Simulation summary

Within r2SCAN+rVV10, a neutral Si atom on As's site in clean GaAs(111)B-2×2 (1.66 nm² cell) (remark: this method missed its lab check) is found to have a segregation energy from the fifth atomic layer to an adatom's place (negative if favourable) of -0.38 eV, a segregation energy from the fifth atomic layer to the top atomic layer (a site that bears an adatom) (negative if favourable) of -0.13 eV, a segregation energy from the fifth atomic layer to the top atomic layer (a threefold site) (negative if favourable) of 0.15 eV and a segregation energy from the fifth atomic layer to the third atomic layer (negative if favourable) of 0.03 eV.
Within rev-vdW-DF2//r2SCAN+rVV10, a neutral Y atom on Ga's site in clean GaN(0001) 2x2, Ga adatom model (1.05 nm² cell) (remark: r2SCAN+rVV10 missed its lab check; includes a rearrangement of the surface; the dopant has lost some of that site's bonds) is found to have a segregation energy from the fifth atomic layer to an adatom's place (negative if favourable) of 1.60 eV.
Within r2SCAN+rVV10, a neutral Te atom on As's site in bare GaAs(111)B-(2×2) (1.66 nm² cell) (remark: this method missed its lab check) is found to have a segregation energy from the fifth atomic layer to an adatom's place (negative if favourable) of -0.50 eV, a segregation energy from the fifth atomic layer to the top atomic layer (a threefold site) (negative if favourable) of -0.67 eV and a segregation energy from the fifth atomic layer to the third atomic layer (negative if favourable) of -0.14 eV.